DFT results

rhombohedral CaSc2ZrO6 (R-3); DFT-HSE06; lowest zone-center optical phonon frequency (negative if imaginary) 142.1 cm^-1
cubic TiMnRhPb (F-43m); SCAN; density of states N(E) averaged over approximately EF ± 0.2 eV 0.109 states/eV per atom
monoclinic Cu2CdSnS2Se2 (C2), (001) biaxial strain, ε∥ = +1.5%, ε⊥ = 0; PET-OMAD-S (machine-learned potential); lowest zone-center optical phonon frequency (negative if imaginary) 55.08 cm^-1
orthorhombic PbBeSnTe3 (Imm2); DFT-r2SCAN (remark: doubtful: it relaxed to a cell whose proportions differ from the given one's by over 8%); density of states N(E) averaged over approximately EF ± 0.2 eV 0.042 states/eV per atom
cubic Ba2InPO6 (Fm-3m), (001) biaxial strain, ε∥ = +2.25%, ε⊥ = 0; DFT-HSE06; lowest zone-center optical phonon frequency (negative if imaginary) 129.5 cm^-1
monoclinic ordered Sr2Cd0.5Hg0.5As2 (Cm), (001)-plane biaxial strain: -0.5%; PET-OMat-S (machine-learned potential); lowest zone-center optical phonon frequency (negative if imaginary) 45.39 cm^-1
trigonal SrSnTeO6 (P312); DFT-PBEsol (remark: without LO-TO splitting); highest optical phonon frequency at Γ 660 cm^-1
orthorhombic ScNiCu (Imma); DFT-r2SCAN; λ 0.320; mean free path of electrons at 300 K 5.469 nm
orthorhombic BaFBr (Pnma); r²SCAN+D3(BJ); static dielectric constant ε0 6.1
monoclinic Ga6P3Sb2As (Cm); r²SCAN+rVV10; average electron effective mass 0.24 mₑ
orthorhombic Ra3BaO4 (Cmmm); HISS+SOC; volume 22.5 Å^3/atom
Ag2P2O7 (C2/m), +3.38% shear strain between [001] and [010]; DFT-r2SCAN (remark: without LO-TO splitting); highest optical phonon frequency at Γ 1111 cm^-1
orthorhombic Sc4S3O4 (Amm2); SevenNet-0+D3(BJ) (machine-learned potential); formation enthalpy -2.89 eV atom⁻¹
tetragonal TiRhCu (I4mm); DFT-r2SCAN; density of states N(E) averaged over approximately EF ± 0.2 eV 0.413 states/eV per atom; average Fermi velocity 3.044 10⁵ m/s; direction-averaged Drude plasma frequency 3.100 eV; ab-plane unscreened plasma frequency 3.144 eV; intraband plasma frequency ωp (E ∥ c) 3.012 eV; direction-averaged ρλ 22.82 10⁻¹⁶ Ω m²
Cd2MnI5Cl (Cm), -1.5% uniaxial strain along [100]; rVV10; lowest zone-center optical phonon frequency (negative if imaginary) 31.46 cm^-1
tetragonal TiCuAl2 (P4/mmm); DFT-PBEsol; elastic-constant Debye temperature TD 559.0 K
cubic CaCdAg4 (F-43m); MACE-MPA-0 (machine-learned potential); lowest zone-center optical phonon frequency (negative if imaginary) 35.38 cm^-1
orthorhombic Ta3P5 (Cmcm), (010) biaxial strain, ε∥ = +3%, ε⊥ = 0; DFT (LDA); density of states N(E) averaged over approximately EF ± 0.4 eV 0.516 states/eV per atom
orthorhombic BeHgZnSe3 (Imm2); DFT (LDA); hole effective mass mh* harmonically averaged over directions 0.179 mₑ
hexagonal ZrAlGe (P-62m); DFT-HSE06 (remark: doubtful: it includes the strain energy of another functional's geometry); formation enthalpy -0.52 eV atom⁻¹
Ta6NiPt3 (Amm2), -1.5% biaxial strain in the (100) plane; EAM (force field) (remark: without LO-TO splitting); highest optical phonon frequency at Γ 188 cm^-1
KAgZn3O4 (Cm), +2.4% biaxial strain in the (010) plane, other dimensions held; DFT-HSE06; average distance from each atom to its closest neighbor 2.079 Å; smallest first-neighbour distance of silver 2.249 Å; d_max from Ag to its first coordination shell 2.356 Å
orthorhombic BaLaPd6Au4 (Immm); HISS; calculated E_gap 0.00 eV
orthorhombic InGa2P3 (Cmc2_1), (100)-plane biaxial strain: +1.2%; DSH; calculated min. direct gap 2.095 eV
NbPdGe (P-6m2), on the lattice of HfPdGe; DFT-r2SCAN; ρ0λ within the basal plane 15.05 10⁻¹⁶ Ω m²; product of resistivity and electron mean free path along the c direction 10.43 10⁻¹⁶ Ω m²
monoclinic ordered InSe0.25S0.75 (Cm), (100)-plane biaxial strain: +0.5%; DFT-r2SCAN; calculated min. direct gap 0.997 eV
B27 hafnium monoboride; DFT-PBEsol; calculated E_gap 0.00 eV [experimental value: HfB (cubic, Fm-3m): band gap 0 eV (a metal, no gap)]
tetragonal BeCd3Se4 (I-42m); DFT-HSE06; calculated E_gap 2.05 eV
hexagonal Rb5NaH6 (P-62m); DFT-HSE06; calculated E_gap 3.62 eV
orthorhombic AgCu2PS4 (Pmn2_1), (001) biaxial strain, ε∥ = +1.6%, ε⊥ = 0; DFT-r2SCAN; E(ε) − E(0) 4.919 meV per atom; average of the two in-plane principal stresses (tension taken as positive) 2.568 GPa
cubic ScCo4Au (F-43m); TASK; magnetic moment per atom 1.07 μB per atom
bismuthinite (Bi2S3) (Pnma), -2.4% uniaxial strain along [001], other dimensions held; PET-OMat-S+D3(BJ) (machine-learned potential); lowest zone-center optical phonon frequency (negative if imaginary) 36.34 cm^-1